Calculated properties

Compound	Symmetry	Case	Functional	Formation energy [eV atom⁻¹]
rhombohedral Pb2SSe	R-3m	R-3m before relaxation	r2SCAN meta-GGA	-0.68